Simulation summary

[r2SCAN+rVV10] Tl2CuPa2S6 (space group C2/m, monoclinic): calculated energy band gap = 0.34 eV
[r2SCAN] CaLa3Ir (space group C2, monoclinic): free-carrier plasma frequency = 1.51 eV, root-mean-square Fermi velocity = 1.72 ×10⁵ m/s, ρ0 × λ = 41.5 ×10⁻¹⁶ Ω m², lowest Drude plasma frequency = 1.32 eV, maximum plasma frequency = 1.63 eV, ρλ product along the best axis = 35.8 ×10⁻¹⁶ Ω m²